Simulation summary

Q: What does PET-OMat-S+D3(BJ) (machine-learned potential) give for ZnCdMgS3 (Imm2, no. 44)?
A: The VRH shear modulus G is 21.30 GPa, the Young's modulus E in the Hill approximation is 57.53 GPa, the Poisson's ratio (Voigt–Reuss–Hill average) is 0.350, the longitudinal wave velocity of the polycrystalline aggregate is 4.984 km/s, the transverse wave speed cT in a polycrystalline solid is 2.393 km/s and the elastic Debye temperature θD is 285.1 K.

Task: estimate the DFT (PBEsol) result for Ge7SbSi16 (P-3m1, no. 164) (distant pair).
Answer: E_int of the pair (< 0 for attraction) 0.131 eV

Task: estimate the vdW-DF2 result for the InSc2N3 (100) surface (P4/nmm, no. 129) (9.6 Å slab) (remark: doubtful: it includes the strain energy of another functional's geometry).
Answer: γ_surf 2.04 J/m²

Q: What does r2SCAN meta-GGA give for a neutral interstitial O atom (O_i) in AlGa3NAs3 (Pmm2, no. 25) (relative to the pure elements, supercell of 32 atoms)?
A: The E_form is -2.16 eV.

Task: estimate the r²SCAN+SOC result for Zn2HgS3 (P3m1, no. 156).
Answer: calculated energy band gap 1.09 eV

Q: What does HSE06 hybrid DFT give for Bi substituting for Ti in MgTiTa2O8 (C2) (1 in 4)?
A: The calculated largest Eg near the Fermi energy is 2.046 eV, the calculated electronic gap between occupied and empty levels is 0.985 eV, the net spin magnetisation per cell is 1 μ_B and the maximum atom-resolved spin moment is 0.198 μ_B.

Q: What does MS0 give for Ta substituting for Sc in ScTiMn4 (F-43m) (1 in 4) (remark: doubtful)?
A: The N(E) within ~0.4 eV of EF is 0.545 states/eV per atom, the spin polarisation of the electronic states near the Fermi level is -5.38 %, the net spin magnetisation per cell is 13.87 μ_B and the maximum atom-resolved spin moment is 1.252 μ_B.

Q: What does MACE-MPA-0 (machine-learned potential) give for the Pd8BaP2 (001) surface (C2/m, no. 12) (22.5 Å slab)?
A: The γ_surf is 1.11 J/m².

Q: What does r2SCAN meta-GGA give for the scheelite-type MoCaO4 (101) surface (9.5 Å slab)?
A: The valence band maximum below the vacuum level is 6.39 eV.

Task: estimate the PBE0-1/3 result for a Bi-for-Zn substitution (Bi_Zn) in orthorhombic ZnSiN2 (1 out of 8).
Answer: calculated electronic gap between occupied and empty levels 2.470 eV, net spin magnetisation per cell 1 μ_B and maximum atom-resolved spin moment 0.173 μ_B

Q: What does r2SCAN meta-GGA give for a (110) film of La2AuCu (about 8 Å thick (on the ordered crystal's own axes), with Pt for the outermost Au)?
A: The N(E) within ~0.2 eV of EF is 0.790 states/eV per atom.

Task: estimate the HSE06 hybrid DFT result for the RhFrF6 (11-20) surface (R-3, no. 148) (4.0 Å slab).
Answer: calculated energy band gap 2.15 eV